Calculated properties

Nb2WMoSe8 (Pmm2), neutral Se vacancy (next to 2 Mo and 1 Nb), 24-atom cell, from the pure elements by r2SCAN+D3(BJ) => formation energy E_f 3.08 eV
magnesium metasilicate ilmenite, neutral O vacancy, 40-atom cell, from the pure elements by LDA => formation energy E_f 7.14 eV